Relaxed structures from a DFT study of Bi on As's site at the Ga core of the 30° Shockley partial in GaAs (F-43m)

They can include metastable forms and reference structures, such as a clean host or a free molecule. Learned potentials proposed many of the starting structures, and made any amorphous part.

The defect in the dipole's cell (As287BiGa288, charge +2), relaxed in r2SCAN:
576
Lattice="21.4436 -19.6645 0.9696 20.3312 19.6645 -0.8532 0 0 16.0337" pbc="T T T"
As 12.502 9.386 -0.348
Ga 28.723 10.223 -0.287
As 17.194 6.131 -0.185
As 24.149 6.125 -0.154
Ga 19.513 6.94 -0.154
Ga 26.454 6.94 -0.206
As 19.487 9.395 -0.168
As 26.424 9.391 -0.213
Ga 14.831 10.207 -0.231
Ga 21.803 10.206 -0.163
As 14.859 12.671 -0.203
Ga 24.115 13.479 -0.156
As 21.911 2.853 -0.072
Ga 17.258 3.679 -0.118
Ga 24.215 3.672 -0.097
As 21.806 12.663 -0.127
Ga 17.19 13.482 -0.134
As 24.141 15.934 -0.079
Ga 22.022 0.399 0.047
As 17.28 15.94 -0.03
Ga 19.601 16.778 -0.017
As 12.968 -0.458 0.142
Ga 15.213 0.411 0.053
Ga 12.986 -2.919 0.288
Ga 26.829 -2.859 0.251
As 29.294 -6.939 0.404
As 31.644 -3.586 0.427
Ga 10.73 -6.307 0.47
Ga 31.621 -6.074 0.499
As 10.757 -3.897 0.475
As 8.392 -7.008 0.593
Ga 6.103 -2.9 0.716
Ga 34.005 -2.799 0.87
As 6.143 -0.426 0.858
Ga 3.907 0.446 0.967
As 41.236 -0.421 1.103
Ga 38.947 0.415 1.171
As 4.222 2.888 1.203
As 34.172 -0.358 1.286
Ga 6.584 3.69 1.266
As 6.638 6.146 1.37
Ga 34.492 3.754 1.513
As 34.529 6.193 1.544
Ga 8.984 6.928 1.558
Ga 11.33 10.248 1.619
As 11.427 2.806 1.683
As 32.194 2.994 1.68
As 13.691 6.121 1.725
Ga 29.91 6.996 1.674
As 29.892 9.435 1.694
As 9.583 -0.623 1.764
Ga 13.744 3.667 1.8
As 27.619 6.145 1.793
Ga 16.016 6.941 1.806
Ga 22.988 6.937 1.85
As 16.003 9.399 1.786
As 22.96 9.391 1.837
Ga 18.326 10.209 1.836
Ga 25.268 10.204 1.8
As 25.263 12.656 1.829
As 18.43 2.856 1.91
As 25.379 2.86 1.912
Ga 20.741 3.671 1.919
Ga 27.674 3.692 1.858
As 20.677 6.124 1.858
As 18.343 12.667 1.873
Ga 20.661 13.486 1.888
As 23.213 -0.417 2.05
As 30.044 -0.407 1.953
Ga 25.513 0.406 2.012
As 20.723 15.943 1.979
Ga 23.035 16.777 1.955
As 16.274 -0.418 2.113
Ga 11.766 0.394 2.077
Ga 18.571 0.407 2.07
As 18.737 -16.786 2.214
Ga 21.047 -15.953 2.176
As 21.032 -3.685 2.194
Ga 16.405 -2.871 2.217
Ga 23.341 -2.87 2.199
As 21.111 -13.499 2.256
Ga 16.502 -12.667 2.317
Ga 23.431 -12.681 2.263
As 16.504 -10.218 2.34
As 23.453 -10.225 2.292
Ga 18.813 -9.405 2.295
Ga 25.778 -9.413 2.335
As 18.789 -6.952 2.277
As 25.768 -6.955 2.308
Ga 21.101 -6.139 2.26
As 14.114 -3.706 2.307
As 28.048 -3.677 2.284
Ga 30.371 -2.822 2.341
Ga 14.156 -6.16 2.354
Ga 28.093 -6.134 2.38
Ga 9.558 -3.011 2.406
Ga 32.171 0.654 2.384
As 30.451 -10.259 2.485
Ga 11.877 -9.442 2.469
As 11.861 -7 2.496
As 32.795 -6.938 2.537
Ga 7.235 -6.202 2.612
As 7.253 -3.757 2.666
Ga 7.498 0.416 2.745
Ga 35.135 -6.153 2.757
As 35.196 -3.692 2.85
Ga 37.551 -2.89 2.936
As 2.839 -0.423 2.976
Ga 0.557 0.424 3.04
As 37.794 -0.435 3.152
Ga 35.508 0.368 3.258
As 7.797 2.829 3.258
As 35.62 2.856 3.467
Ga 10.171 3.585 3.608
As 10.164 6.07 3.594
Ga 33.38 6.991 3.567
As 12.496 9.402 3.649
Ga 31.085 3.847 3.693
As 31.052 6.261 3.683
Ga 12.493 6.926 3.7
Ga 28.737 10.223 3.719
As 14.928 2.847 3.845
As 28.84 2.865 3.842
As 17.189 6.123 3.825
Ga 26.459 6.958 3.799
As 19.491 9.392 3.84
As 26.429 9.407 3.794
Ga 14.826 10.217 3.775
Ga 21.807 10.208 3.846
As 14.847 12.682 3.806
As 21.912 2.856 3.934
Ga 17.251 3.668 3.895
Ga 24.214 3.674 3.909
As 24.156 6.129 3.852
Ga 19.51 6.936 3.856
As 21.819 12.667 3.879
Ga 17.179 13.486 3.877
Ga 24.132 13.487 3.852
As 24.192 15.947 3.925
Ga 22.053 0.405 4.042
Ga 28.912 0.383 3.975
As 17.239 15.945 3.974
Ga 19.567 16.776 3.99
As 19.76 -0.417 4.064
As 26.625 -0.42 4.055
Ga 15.056 0.404 4.089
As 22.189 -16.78 4.176
Ga 17.581 -15.961 4.232
Ga 24.518 -15.948 4.183
As 17.569 -3.691 4.219
As 24.524 -3.689 4.219
Ga 19.867 -2.87 4.186
As 12.731 -0.438 4.199
As 17.643 -13.503 4.305
As 24.588 -13.494 4.271
Ga 19.953 -12.682 4.267
Ga 26.92 -12.682 4.333
As 19.968 -10.225 4.296
Ga 22.285 -9.41 4.293
As 15.327 -6.964 4.343
As 22.266 -6.954 4.273
Ga 17.63 -6.144 4.283
Ga 24.586 -6.144 4.297
Ga 12.939 -2.887 4.301
Ga 26.843 -2.867 4.252
As 13.05 -10.24 4.442
As 26.953 -10.221 4.352
Ga 15.35 -9.413 4.355
As 29.3 -6.933 4.408
As 31.666 -3.587 4.392
Ga 29.287 -9.407 4.461
Ga 10.671 -6.142 4.487
Ga 31.631 -6.071 4.502
As 10.637 -3.663 4.499
As 8.384 -6.993 4.602
Ga 6.178 -2.901 4.718
As 6.421 -0.438 4.815
Ga 34.044 -2.848 4.86
Ga 4.098 0.42 4.937
Ga 32.252 0.648 4.868
As 41.157 -0.423 5.13
Ga 38.868 0.416 5.209
As 4.253 2.876 5.201
As 34.379 -0.433 5.285
Ga 6.601 3.679 5.259
As 6.649 6.14 5.366
Ga 34.511 3.752 5.486
As 32.229 2.972 5.643
As 34.537 6.192 5.551
Ga 8.989 6.928 5.559
Ga 11.33 10.25 5.625
As 11.385 2.783 5.713
As 13.68 6.103 5.729
Ga 29.904 7.004 5.713
As 29.89 9.441 5.715
Ga 13.724 3.642 5.814
Ga 27.664 3.698 5.821
As 27.613 6.149 5.795
Ga 16.008 6.932 5.812
As 15.999 9.392 5.787
As 22.959 9.388 5.847
Ga 18.324 10.204 5.84
Ga 25.267 10.199 5.812
As 25.257 12.649 5.846
As 30.236 -0.35 5.943
As 18.436 2.856 5.917
As 25.372 2.859 5.917
Ga 20.746 3.671 5.928
As 20.679 6.124 5.867
Ga 22.991 6.935 5.856
As 18.345 12.663 5.873
Ga 20.665 13.485 5.889
Ga 23.044 16.782 5.942
Ga 18.59 0.406 6.043
Ga 25.474 0.404 6.042
As 20.732 15.943 5.964
As 16.3 -0.424 6.062
As 23.185 -0.42 6.072
As 18.72 -16.786 6.225
Ga 21.035 -15.952 6.186
As 21.027 -3.687 6.203
Ga 16.407 -2.876 6.213
Ga 23.334 -2.872 6.197
As 21.105 -13.497 6.265
Ga 16.506 -12.666 6.322
Ga 23.426 -12.675 6.273
As 23.453 -10.219 6.301
Ga 18.814 -9.405 6.306
Ga 25.78 -9.406 6.345
As 18.787 -6.953 6.291
As 25.776 -6.947 6.315
Ga 14.161 -6.163 6.349
Ga 21.098 -6.141 6.271
As 14.116 -3.711 6.287
As 28.07 -3.657 6.283
Ga 30.4 -2.787 6.293
Ga 11.626 0.382 6.272
As 16.505 -10.217 6.352
Ga 11.876 -9.443 6.444
As 11.864 -7.003 6.438
Ga 28.104 -6.12 6.382
As 30.453 -10.26 6.49
As 32.791 -6.936 6.548
Ga 7.229 -6.214 6.631
Ga 9.525 -3.009 6.625
As 7.228 -3.774 6.713
Ga 35.13 -6.152 6.777
As 35.179 -3.69 6.888
As 2.878 -0.415 6.912
Ga 7.354 0.436 6.946
Ga 37.531 -2.879 6.956
Ga 0.589 0.425 6.992
As 37.709 -0.418 7.209
As 9.517 -0.616 7.255
Ga 35.41 0.442 7.344
As 7.759 2.853 7.286
As 35.601 2.9 7.486
Ga 10.149 3.601 7.631
As 10.155 6.078 7.604
Ga 33.373 6.997 7.571
As 12.503 9.384 7.643
Ga 31.09 3.726 7.681
As 31.072 6.179 7.682
Ga 12.492 6.916 7.703
Ga 28.723 10.222 7.731
As 28.806 2.908 7.831
As 17.194 6.131 7.832
Ga 26.455 6.939 7.812
As 19.487 9.395 7.85
As 26.425 9.39 7.805
Ga 14.83 10.209 7.781
As 14.858 12.673 7.81
Ga 28.977 0.473 7.886
As 14.947 2.849 7.852
As 21.911 2.852 7.945
Ga 17.258 3.679 7.899
Ga 24.216 3.671 7.919
As 24.149 6.124 7.863
Ga 19.513 6.94 7.864
Ga 21.802 10.206 7.855
As 21.806 12.663 7.889
Ga 17.191 13.483 7.878
Ga 24.115 13.479 7.861
As 24.141 15.934 7.937
As 26.688 -0.406 8.024
As 17.282 15.941 7.954
Ga 19.604 16.779 7.983
As 19.721 -0.415 8.083
Ga 15.213 0.411 8.072
Ga 22.022 0.399 8.062
As 22.197 -16.781 8.172
Ga 17.579 -15.957 8.246
Ga 24.526 -15.952 8.18
As 17.558 -3.686 8.23
As 24.514 -3.686 8.215
Ga 19.862 -2.868 8.197
Ga 26.823 -2.859 8.23
As 12.968 -0.458 8.16
As 17.641 -13.5 8.316
As 24.591 -13.498 8.27
Ga 19.952 -12.681 8.278
Ga 26.925 -12.694 8.334
As 19.97 -10.225 8.305
Ga 22.286 -9.41 8.302
As 22.27 -6.954 8.281
Ga 17.62 -6.141 8.293
Ga 24.59 -6.142 8.302
Ga 12.986 -2.919 8.306
As 13.029 -10.22 8.449
As 26.953 -10.23 8.359
Ga 15.339 -9.412 8.364
As 15.313 -6.96 8.355
As 29.294 -6.941 8.414
As 31.642 -3.583 8.361
Ga 29.287 -9.417 8.469
Ga 10.73 -6.306 8.488
Ga 31.619 -6.072 8.512
As 10.757 -3.897 8.494
As 8.392 -7.008 8.611
Ga 6.104 -2.9 8.733
Ga 34.002 -2.805 8.885
As 6.143 -0.426 8.874
Ga 3.907 0.445 8.982
As 41.233 -0.422 9.114
Ga 38.943 0.415 9.181
As 4.221 2.886 9.22
As 34.169 -0.365 9.312
Ga 6.583 3.687 9.282
As 6.637 6.142 9.386
Ga 34.49 3.754 9.521
As 34.528 6.193 9.557
Ga 8.982 6.923 9.573
Ga 11.34 10.219 9.618
As 11.426 2.807 9.699
As 32.195 2.987 9.7
As 13.689 6.124 9.737
Ga 29.91 6.994 9.692
As 29.892 9.434 9.712
As 9.583 -0.623 9.782
Ga 13.742 3.669 9.815
As 27.621 6.138 9.808
Ga 16.015 6.941 9.821
As 16 9.399 9.8
Ga 25.268 10.203 9.818
As 25.262 12.655 9.847
As 30.014 -0.348 9.938
As 18.431 2.856 9.927
As 25.381 2.858 9.927
Ga 20.743 3.67 9.937
Ga 27.678 3.683 9.869
As 20.677 6.124 9.876
Ga 22.989 6.936 9.868
As 22.959 9.39 9.855
Ga 18.323 10.211 9.851
As 18.341 12.67 9.888
Ga 20.66 13.487 9.903
Ga 25.516 0.404 10.022
As 20.717 15.945 9.99
Ga 23.031 16.776 9.969
As 16.275 -0.417 10.132
As 23.216 -0.418 10.064
Ga 11.765 0.394 10.094
Ga 18.573 0.407 10.088
As 18.736 -16.786 10.226
Ga 21.046 -15.954 10.19
As 21.039 -3.685 10.209
Ga 16.407 -2.87 10.236
Ga 23.35 -2.871 10.209
Ga 30.259 -2.755 10.167
As 21.11 -13.5 10.272
Ga 16.501 -12.668 10.332
Ga 23.429 -12.684 10.279
As 23.449 -10.227 10.308
Ga 18.814 -9.406 10.311
As 18.79 -6.952 10.294
As 25.765 -6.959 10.324
Ga 21.102 -6.139 10.277
As 14.115 -3.706 10.325
As 27.995 -3.684 10.27
As 16.505 -10.218 10.356
Ga 25.774 -9.418 10.35
Ga 14.156 -6.16 10.371
Ga 28.093 -6.144 10.388
Ga 9.557 -3.011 10.424
Ga 32.169 0.643 10.403
As 30.45 -10.267 10.501
Ga 11.877 -9.442 10.486
As 11.862 -7 10.514
As 32.81 -6.979 10.531
Ga 7.234 -6.202 10.629
As 7.252 -3.757 10.684
Ga 35.141 -6.157 10.777
Ga 7.496 0.415 10.762
As 35.246 -3.691 10.851
Ga 37.587 -2.893 10.929
As 2.837 -0.423 10.991
Ga 0.554 0.422 11.053
As 37.803 -0.436 11.166
Ga 35.525 0.392 11.267
As 7.796 2.827 11.275
As 35.627 2.873 11.476
Ga 10.17 3.584 11.626
As 10.163 6.068 11.611
Ga 33.381 6.989 11.583
Ga 31.089 3.844 11.713
As 31.053 6.258 11.701
Ga 12.493 6.922 11.717
As 12.495 9.396 11.667
Ga 28.736 10.223 11.735
As 17.187 6.124 11.842
Ga 26.462 6.951 11.816
As 26.43 9.402 11.811
Ga 14.825 10.211 11.793
As 14.853 12.677 11.822
As 14.926 2.85 11.862
As 28.84 2.868 11.863
Ga 17.251 3.669 11.912
Ga 24.218 3.671 11.926
As 24.157 6.126 11.869
Ga 19.508 6.937 11.873
As 19.488 9.394 11.857
Ga 21.805 10.21 11.863
As 21.816 12.669 11.896
Ga 17.182 13.489 11.894
Ga 24.13 13.488 11.868
As 24.185 15.948 11.943
Ga 28.906 0.388 12.002
As 21.915 2.855 11.951
As 17.244 15.948 11.992
Ga 19.57 16.775 12.007
As 19.764 -0.417 12.081
As 26.622 -0.416 12.073
Ga 15.055 0.407 12.106
Ga 22.058 0.402 12.06
As 22.185 -16.783 12.191
Ga 17.588 -15.954 12.246
Ga 24.513 -15.954 12.199
As 17.575 -3.691 12.236
As 24.526 -3.689 12.237
Ga 19.875 -2.87 12.204
As 12.731 -0.438 12.216
As 17.646 -13.499 12.321
As 24.581 -13.502 12.287
Ga 19.956 -12.679 12.284
Ga 26.912 -12.697 12.35
As 19.969 -10.223 12.313
Ga 22.286 -9.409 12.309
As 22.267 -6.954 12.29
Ga 17.632 -6.144 12.299
Ga 24.588 -6.145 12.314
Ga 12.94 -2.886 12.318
Ga 26.843 -2.859 12.269
As 26.937 -10.24 12.369
Ga 15.351 -9.413 12.372
As 15.328 -6.965 12.36
As 29.274 -6.974 12.426
Bi 31.689 -3.552 12.36
As 13.051 -10.241 12.459
Ga 29.267 -9.438 12.478
Ga 31.63 -6.232 12.524
Ga 10.671 -6.143 12.504
As 10.637 -3.664 12.516
As 8.384 -6.993 12.619
Ga 6.173 -2.902 12.735
As 6.418 -0.438 12.833
Ga 34.239 -2.786 12.908
Ga 32.254 0.628 12.893
Ga 4.095 0.418 12.954
As 41.161 -0.424 13.147
Ga 38.874 0.418 13.226
As 4.25 2.874 13.218
As 34.425 -0.378 13.313
Ga 6.598 3.676 13.277
As 6.646 6.135 13.383
Ga 34.514 3.75 13.504
As 34.538 6.191 13.568
Ga 8.987 6.923 13.577
As 11.384 2.783 13.731
As 32.232 2.963 13.66
Ga 29.904 7.004 13.73
As 29.89 9.441 13.731
Ga 11.337 10.222 13.66
Ga 13.722 3.645 13.832
Ga 27.668 3.69 13.849
As 13.677 6.108 13.752
As 27.615 6.145 13.815
Ga 16.007 6.931 13.83
As 15.997 9.392 13.807
Ga 25.267 10.198 13.827
As 18.436 2.857 13.933
As 25.374 2.858 13.937
Ga 20.747 3.67 13.944
As 20.679 6.124 13.883
Ga 22.991 6.935 13.872
As 22.958 9.389 13.862
Ga 18.322 10.205 13.858
As 25.256 12.649 13.862
As 18.344 12.665 13.892
Ga 20.663 13.486 13.908
As 30.222 -0.325 13.991
As 20.725 15.944 13.989
Ga 23.039 16.782 13.962
As 16.301 -0.423 14.078
As 23.189 -0.421 14.093
Ga 18.591 0.407 14.059
Ga 25.479 0.403 14.067
As 18.72 -16.783 14.242
Ga 21.035 -15.952 14.203
As 21.035 -3.686 14.223
Ga 16.409 -2.875 14.228
Ga 23.345 -2.873 14.222
As 21.105 -13.497 14.283
Ga 16.507 -12.666 14.34
Ga 23.425 -12.676 14.29
As 23.451 -10.22 14.318
Ga 18.815 -9.405 14.323
As 18.788 -6.952 14.308
As 25.775 -6.948 14.334
Ga 21.1 -6.14 14.289
As 14.117 -3.711 14.302
As 28.036 -3.66 14.325
Ga 11.625 0.383 14.289
As 16.506 -10.217 14.369
Ga 25.777 -9.408 14.362
Ga 14.161 -6.164 14.365
Ga 28.106 -6.127 14.407
As 30.451 -10.268 14.508
Ga 11.877 -9.445 14.461
As 11.865 -7.004 14.454
Ga 30.324 -2.744 14.461
As 32.802 -6.976 14.588
Ga 7.228 -6.214 14.648
Ga 9.524 -3.009 14.64
As 7.226 -3.773 14.729
Ga 35.137 -6.162 14.792
As 35.231 -3.698 14.941
As 2.877 -0.415 14.931
Ga 37.564 -2.881 14.996
Ga 0.588 0.425 15.011
Ga 7.352 0.436 14.963
As 37.725 -0.416 15.231
As 9.517 -0.616 15.271
As 7.759 2.853 15.304
Ga 35.439 0.468 15.376
As 35.611 2.919 15.51
Ga 10.149 3.601 15.649
As 10.155 6.078 15.624
Ga 33.374 6.994 15.589
Ga 31.091 3.727 15.696
As 31.072 6.18 15.698
Ga 12.491 6.917 15.732
Ga 28.984 0.468 15.948
As 14.947 2.849 15.869
As 28.809 2.907 15.867
As 19.72 -0.415 16.099
As 26.692 -0.407 16.054
As 22.196 -16.78 16.19
Ga 24.525 -15.952 16.197
As 17.558 -3.686 16.246
Ga 19.862 -2.868 16.213
Ga 17.588 -15.949 16.266
As 17.645 -13.495 16.334
As 24.59 -13.498 16.288
Ga 19.955 -12.678 16.295
As 19.972 -10.223 16.323
Ga 22.287 -9.408 16.32
As 22.271 -6.953 16.299
Ga 17.62 -6.141 16.31
Ga 24.591 -6.14 16.322
As 24.518 -3.684 16.251
Ga 26.925 -12.694 16.351
As 26.953 -10.23 16.376
Ga 15.339 -9.412 16.381
As 15.313 -6.96 16.372
As 13.03 -10.221 16.467
Ga 29.286 -9.416 16.485
